Computed values

[MACE-MPA-0 (machine-learned potential)] Ge2RhVTe6 [R3] (remark: doubtful: it includes the strain energy of another functional's geometry): enthalpy of formation = -0.22 eV per atom
[DFT-PBE] L12 lanthanum tristannide [Pm-3m]: density of states N(E) averaged over approximately EF ± 0.4 eV = 0.585 states/eV per atom, free-carrier plasma energy averaged over all directions = 6.803 eV, orientation-averaged ρλ product = 9.866 10⁻¹⁶ Ω m²
[DFT-PBE] LiBiO3 (lithium bismuthate) [R-3c], (11-20) surface, d_slab = 8.2 Å: nearest-neighbor distance averaged over all atoms = 1.975 Å, vertical distance between the film's topmost and bottommost nuclei = 7.519 Å, closest atom–atom distance = 1.856 Å
[PBE+D3(BJ)] CdI2-type hafnium disulfide: volume = 21.6 A^3/atom